Calculated properties

vdW-DF2 run on Ni4Pt4Sr3Ba in Pmm2, No. 25 finished: V/N = 21 Å^3/atom
LDA+SOC run on PtZrGe in P6_3mc, No. 186 (remark: doubtful: it includes the strain energy of another functional's geometry) finished: energy difference ΔE with respect to the F-43m phase = 36.16 meV atom⁻¹
DFT (PBEsol) run on MgLi2SiTe4 in I-42m, +1% uniaxial strain along [100] finished: V/N = 30 Å^3/atom
r2SCAN meta-GGA run on VLiTe2 in P6_3/mmc, No. 194, +2% biaxial (0001) strain at constant perpendicular cell length finished: calculated direct band gap = 0.411 eV
mBEEF run on InFe2Ge in Fm-3m, No. 225 (remark: not the ground state; doubtful) finished: V/N = 14 Å^3/atom
DFT-LDA run on NiAs-type TiSe, (11-20)-plane biaxial strain: -1% finished: DOS within ~0.2 eV of E_F = 0.686 states/eV per atom, mean Fermi velocity ⟨v_F⟩ = 2.306 10⁵ m/s, strain energy E_s = 2.522 meV atom⁻¹, ⟨σ_∥⟩ (tension positive) = -2.547 GPa
DFT-LDA run on Ni10MoV in P-1, No. 2 finished: calculated band-gap energy = 0.0 eV
r2SCAN meta-GGA run on PdCo3Fe2 in P4mm, No. 99, at the lattice parameters of Fe2Co3Ni (remark: without LO-TO splitting) finished: highest-frequency Γ mode without LO–TO splitting = 342 cm⁻¹
HSE06 hybrid DFT run on Y2S2Se in Immm, No. 71 finished: calculated band-gap energy = 2.7 eV
DFT (PBEsol) run on SnGeSi in P-3m1, +3.6% shear strain between [11-20] and [1-100] finished: lowest optical-branch frequency at the BZ center (negative for an imaginary mode) = 38.69 cm⁻¹
PET-OMAD-S (machine-learned potential) run on CsGeH3 in R3m, No. 160 (remark: without LO-TO splitting) finished: highest-frequency Γ mode without LO–TO splitting = 1687 cm⁻¹
PET-MAD-S 1.6 (machine-learned potential) run on Ir3Mo in P6_3/mmc, No. 194, (11-20)-plane biaxial strain: -1.2% finished: strain energy E_s = 7.866 meV atom⁻¹, ⟨σ_∥⟩ (tension positive) = -7.530 GPa